Computed values

LaYV2O8 in I-4m2
functional: DFT (LDA)
average volume per atom: 14 Å3/atom